First-principles data

We ran HSE03 on antimony-site titanium (6-fold site) in a sheet of Bi2Sb2S3Te3 (on 1 of 4 sublattice sites) (remark: doubtful) and found that its IP is 5.82 eV. When an ultrathin sheet of BiSbSeTe2 (No. 10) (1 layer thick) is calculated with rev-vdW-DF2, the IP is 5.35 eV. We ran HSE06@PBE on an ultrathin sheet of SnGeBi4Te8 (No. 8) (1 layer thick) (remark: doubtful) and found that its IP is 5.23 eV. When the (001) orthorhombic indium monosulfide surface (film 3.9 angstroms in thickness) is calculated with HSE06@PBE, the IP is 5.92 eV.